Simulation summary

a-HfO₂ slab with 6.7 surface OH per nm², reaction [C5H7O2]* + Hf(OtBu)4 → OtBu* + [C5H7O2]Hf(OtBu)3* (Hf(OtBu)4 = tetrakis(tert-butoxo)hafnium) at a full inhibitor layer of acetylacetone (enol) (bound by Hacac + OH* → C5H7O2* + H2O; 3.3 per nm²), less one molecule per cell,, 1.19 nm² cell | r2SCAN+rVV10 (remark: not checked against measurements; an unconfirmed saddle; crowded by its periodic images; one patch of a glass that a learned potential made) | activation barrier (from the adsorbed state) 1.86 eV
methylated amorphous SiO₂ with 2.8 × 10¹⁴ Si-CH₃/cm² and 1.4 × 10¹⁴ OH/cm² (SiOCH model), reaction O-H* + RuCpEt(CO)2 → O-RuEt(CO)2* + CpH (RuCpEt(CO)2 = dicarbonyl(cyclopentadienyl)(ethyl)ruthenium), 1.45 nm² cell | optB88-vdW//r2SCAN+rVV10 (remark: r2SCAN+rVV10 missed its lab check on barriers; one patch of a glass that a learned potential made; the slab may have a lower form) | activation barrier (from the adsorbed state) 1.25 eV | transition-state energy (relative to the separated reactants) 0.27 eV
Cl/Si(001)-(2×1), reaction GeH2(g) + Cl* → GeH2Cl* (insertion in a surface bond) at a surface Si atom, 2.36 nm² cell | ωB97M-V//r2SCAN+rVV10 with a CCSD(T) cluster correction (remark: not checked against measurements) | activation barrier (from the adsorbed state) 0.12 eV | transition-state energy (relative to the separated reactants) -0.23 eV | reverse barrier 1.56 eV | overall barrier (largest rise from any state to a later one) 0.12 eV
H/Si(001)-(2×1), reaction SiH2(g) + H* → SiH3* (insertion in a surface bond) at a surface Ge atom next to Si, 2.36 nm² cell | r2SCAN+rVV10 (remark: not checked against measurements; no saddle was found) | activation barrier (from the start of the path) 0.00 eV
clean Ge(001)-2x1 with its in-plane lattice constant changed by +1.5%, reaction PH3(g) → PH2* + H* (dissociative adsorption) at the two atoms of one dimer (bare Ge and bare Ge), 2.64 nm² cell | RPBE//r2SCAN+rVV10 (remark: r2SCAN+rVV10 missed its lab check on barriers) | activation barrier (from the adsorbed state) 0.84 eV | transition-state energy (relative to the separated reactants) 0.43 eV | reverse barrier 1.29 eV
amorphous Si:H at 10 at.% H concentration (cell composition H₁₂Si₁₀₈), reaction Si-Si + NH3 → Si-NH2 + H-Si of one molecule with one Si-Si bond, mean over 3 typical bonds | r2SCAN+rVV10 (remark: barely checked against measurements; a learned potential made the glass; probably about 0.2 eV too low, to judge by coupled cluster on molecules; many such bonds gave no path; at some sites a higher saddle may lie on the way; at some sites it includes the molecule's move from another atom, where it may react more easily) | activation barrier (from the molecule's lowest state beside the bond) 2.57 eV
otherwise clean Si(001)-2x1, the first atom's dimer partner being one P atom, reaction H* + H* → H2(g) (recombinative desorption) at neighbouring atoms of two dimers in one row (Si-H and Si-H), 2.36 nm² cell | RPBE//r2SCAN+rVV10 (remark: r2SCAN+rVV10 missed its lab check on barriers; a bare dimer is flat rather than buckled in some state) | activation barrier 2.04 eV | reverse barrier (from the adsorbed products) 0.26 eV
NH₂/NH-terminated amorphous Si₃N₄ (4.3 NH₂/nm², 4.3 NH/nm²), reaction SiMe3(NHSiMe3) → hmds* + H* (by N-H scission, opening one of the surface's Si-N bonds; SiMe3(NHSiMe3) = hexamethyldisilazane), 1.16 nm² cell | rev-vdW-DF2//r2SCAN+rVV10 (remark: r2SCAN+rVV10 missed its lab check on barriers; its edge-sharing tetrahedra may be unusually reactive; one patch of a glass that a learned potential made; the saddle covers only part of the step; the slab has a lower form) | activation barrier (from the adsorbed state) 1.95 eV | transition-state energy (relative to the separated reactants) 1.21 eV
(0001) surface of fluorinated α-Al₂O₃, 15.3 F atoms/nm², ligand transfer F* + Zn(CH3)2 → CH3* + ZnF(CH3), which hands CH3 to a top Al atom (originally bonded to 3 O and 3 F), 1.37 nm² cell | rev-vdW-DF2//r2SCAN+rVV10 (remark: r2SCAN+rVV10 missed its lab check on barriers; a surface atom is also pulled from its site) | activation barrier (from the adsorbed state) 1.76 eV | transition-state energy (relative to the separated reactants) 1.52 eV | reverse barrier (from the adsorbed products) 0.38 eV
hexagonal La₂O₃(0001) hydroxylated to 10.0 OH/nm², reaction O-H* + O-Hf(C5H5)(NMe2)2* → (O)2Hf(C5H5)(NMe2)* + HNMe2 (later ligand exchange; following O-H* + HfCp(NMe2)3 → O-Hf(C5H5)(NMe2)2* + HNMe2; the grafted Hf is bonded to one O and one OH of the surface), 1.20 nm² cell | RPBE//r2SCAN+rVV10 (remark: r2SCAN+rVV10 missed its lab check on barriers) | activation barrier 0.27 eV | reverse barrier (from the adsorbed products) 0.48 eV | overall barrier (largest rise from any state to a later one, desorption included) 0.27 eV